Simulation summary

We ran PBEsol ΔSCF on r2SCAN+rVV10 geometries on an F atom (bonded to Si of the surface; one of 2 alike) of reacted F2 (split into 2 × F (on Si)) on clean (0001) surface of β-Si3N4 (coverage 0.67 × 10¹⁴ cm⁻²) (remark: its lab check passed, but had no case like this; the surface is metastable, as it has a lower form; other products may be lower) and found that its E_B(F 1s) (adsorbate-free surface E_vac = 0, calibrated to one experimental line) is 690.94 eV.
We ran r2SCAN+rVV10 on an isolated Ti adatom on Rh(100) (remark: this method missed its lab check on barriers; the program warned about an electronic state) and found that its hopping barrier along the easiest diffusion direction is 0.715 eV and its adatom–surface atom exchange barrier, E_ex is 1.261 eV.
When the reaction Sr-O + NH3 → Sr-NH2 + H-O of one molecule with one Sr-O bond in SrTiO3 (amorphous) (at one 2.5 Å bond picked as typical, with the attacked Sr bonded to 8 O, and the leaving O to 1 Ti and 4 Sr at angles of 87°, 95°, 104° and 105° to the bond) is calculated with r2SCAN+rVV10 (remark: a learned potential made the glass; other bonds change too; the attacked bond doesn't fully break), the ZPE correction to the TS energy (relative to the gas-phase molecule and the empty glass) is -0.04 eV and the ZPE correction to the reaction energy (from the gas-phase molecule and pristine glass) is 0.11 eV.
We ran RPBE on rescaled r2SCAN geometries on N bound to the Ru vacancy in intermetallic RuTi (Pm-3m, cubic) (N with 1 Ru and 4 Ti neighbors) (remark: not checked against measurements) and found that its binding energy of interstitial nitrogen to the vacancy excluding ZPE (positive for attraction) is 1.59 eV and its trapping energy of interstitial nitrogen at the vacancy (positive if trapping is favourable, including r2SCAN zero-point energy) is 1.58 eV.
When a surface W atom (bonded to H and 10 W, and to Si of the adsorbate; level with the adsorbate-free surface's top heavy atom; one of 3 alike) beside the adsorbed product of the step SiH3* → SiH2* + H* (earlier: SiH4 dissociates at its bond to H) on clean W(110) (coverage 0.88 × 10¹⁴ cm⁻²) is calculated with r2SCAN+rVV10 (remark: the product may have lower forms), the d(W–H) is 1.99 Å, the shortest W–W bond is 2.72 Å, the d_max(W–W) is 3.25 Å and the W–Si(ads) bond length is 2.47 Å.
When initially bare 4H-SiC(11-20), after adsorbing 14.9 HF per nm² (1.07 nm² cell) is calculated with RPBE//r2SCAN+rVV10 (remark: a rebuilt layer, which a real surface needn't reach; r2SCAN+rVV10 missed its lab check on level shifts), the vacuum level offset between the modified and unmodified surfaces (modified minus unmodified), referenced to the bulk-like region of the slab is 0.49 eV.
When one Nb atom on free-standing monolayer 1H-WSe2 with O in place of one Se of the upper face is calculated with HSE06+rVV10 on r2SCAN+rVV10 geometries (remark: the same calculation in r2SCAN+rVV10 missed its lab check; the highest hop lies on one face, not in the crossing), the transition-state energy for penetration relative to the free atom is -1.10 eV and the transition-state energy for passing through the sheet, relative to an adatom on the pristine sheet is 0.66 eV.
We ran r2SCAN+rVV10 on the band of the skeletal bend at C bonded to two C and O (mixed with the rock of CH3 bonded to C; antisymmetric Ir-O stretch of O bonded to C and Ir; the 2nd highest in wavenumber of 4 such; 6 modes per cell) at the reacting site after the step Si-H* + Ir(acac)3 → Si-Ir(acac)2* + Hacac on hydrogen-terminated silicon (100)-(2×1) with one hydrogen atom at each end of every dimer (computational cell 1.2 nm² in area) (remark: the product may have lower forms) and found that its ω_harm (lowest mode of the band) is 642 1/cm and its position of the band's highest-lying mode in the harmonic approximation is 712 1/cm.
When anion-substituted WZ Zn0.67Mg0.33O ([Se] = 4.17% of anions) (σ = 0, Zn32Mg16O46Se2 SQS (one configuration), lowest path found for P reversal of 48 f.u., no constraint on the path) is calculated with HSE06 on r2SCAN+rVV10 geometries, the calculated band-gap energy (at the transition state) is 2.96 eV.
We ran r2SCAN on an indium-for-silicon substitution (In_Si) in palladium silicide (Pd2Si) (P-62m, hexagonal) (most stable of the symmetry-inequivalent sites) and found that its net Bader charge of indium is 0.71 e, its μ(In) is 0 Bohr magnetons, its Ω_rel is 9.6 Å³ and its d_min(In-Pd) is 2.59 Å.
We ran r2SCAN ΔSCF on r2SCAN+rVV10 geometries on a surface Mo atom (bonded to 2 H and 10 Mo; level with the adsorbate-free surface's top heavy atom) beside reacted SiH3 (split into SiH (on Mo) and 2 × H (on Mo)) on clean Mo(110) (coverage 0.89 × 10¹⁴ cm⁻²) (remark: its lab check passed, but had no case like this; other products may be lower) and found that its Mo 3d5/2 binding energy (referenced to the Fermi level, calibrated to one measured line) is 227.83 eV, its Mo 3d5/2 relative binding energy (substrate line set to zero) is -0.06 eV, its Mo 3d5/2 BE shift from the substrate line (initial-state part only) is 0.04 eV and its core-hole screening contribution to the Mo 3d5/2 BE shift relative to the substrate signal is -0.10 eV.
When one adsorbed copper atom on a dimerized Ge(100)-(2×1) surface whose dimer atoms each carry a single hydrogen atom is calculated with PBEsol (remark: the same calculation in r2SCAN+rVV10 missed its lab check on barriers; the adatom is metastable, as it's lower once it enters or rearranges the surface; it may sink or react before it hops), the hopping barrier along the easiest diffusion direction is 0.250 eV and the adatom migration barrier for hopping in the second most favourable direction is 0.553 eV.